Compound & Space group & Case & Functional & Remark & WF [eV] & measured \\
\hline
ZrTiSi₂ & Pmc2₁ & (010) facet, 15.4 Å thick film & DFT (PBEsol) & - & 3.80 & - \\
LiFeAs & P4/nmm & (100) surface, 7.6 Å film & revPBE & - & 3.78 & - \\
face-centered cubic gold & - & (001) facet, 10.2 Å thick film & DFT (PBE) & - & 5.14 & work function = 5.47 eV (fcc, single crystal, (001) face) \\
TiWCN & P3m1 & (112̄0) facet, 7.2 Å thick film & DFT (LDA) & - & 4.49 & - \\
TiNbO₄ & Cmmm & (100) facet, 13.2 Å thick film & vdW-DF-cx & - & 4.92 & - \\
BaNiS₂ & P4/nmm & (100) facet, 8.7 Å thick film & DFT (PBE) & - & 3.93 & - \\
Fe₃PtPdNi & Amm2 & (010) facet, 3.7 Å thick film & DFT (PBEsol) & - & 4.82 & - \\
WMo2 & Fmmm & (010) surface, 11.1 Å film & DFT (PBE) & - & 4.62 & - \\
HfPdSi & - & (001)-oriented slab, slab thickness of about 11 Å & hybrid DFT (HSE06) & - & 3.85 & - \\
Ti2Cl3Br3 & - & Ru substituting for Ti in a sheet, 1 in 8 & RPBE & doubtful & 5.00 & - \\
IrO2 & P42/mnm & (100) surface, 9.0 Å film & DFT (PBE) & - & 6.27 & - \\
ZrSnS₂Se₂ & Pm & 2D slab, 1L nanosheet & PBE+D3(BJ) & doubtful & 5.87 & - \\
W₃ReS₆Se₂ & Cm & 2D slab, 1L nanosheet & WC & doubtful & 4.10 & - \\
A15 tungsten & - & (111) facet, 6.9 Å thick film & DFT (r2SCAN) & - & 4.42 & W (Im-3m): work function = 4.3 eV (single crystal, (111) face, thermionic emission) \\
HfSn₃Te₄S₄ & - & 2D slab & hybrid DFT (HSE06) & doubtful: this k-mesh is coarse for a metal & 5.40 & - \\
MoSi3C4 & P3m1 & (11-20) surface, 7.7 Å film & DFT (PBEsol) & - & 4.87 & - \\
ThOs2Si2 & I4/mmm & (100) surface, 8.4 Å film & rVV10 & - & 4.47 & - \\
NaMo₃S₃ & P6₃/m & (0001) facet, 11.1 Å thick film & DFT (LDA) & - & 4.85 & - \\
hcp rhodium metal & P6₃/mmc & (0001) facet, 19.5 Å thick film & DFT (PBEsol) & - & 5.35 & Rh (fcc, Fm-3m): work function = 4.75 eV (polycrystal) \\
FeNiI₂Br₂ & - & 2D slab & DFT (PBEsol) & doubtful & 4.91 & - \\
LuLaTe₆ & Amm2 & 2D slab, 2-layer & vdW-DF-C09 & - & 5.08 & - \\
TaMoS₄ & Pm & 2D slab, 2-layer & DFT (PBE) & - & 6.04 & - \\
La₃Mg & - & (111)-oriented slab, thickness ~12 Å, Y replacing the outermost La atoms & DFT (PBEsol) & - & 3.29 & - \\
Ti₂Pd₃ & Cmcm & (001) facet, 9.3 Å thick film & DFT (PBE) & - & 4.33 & - \\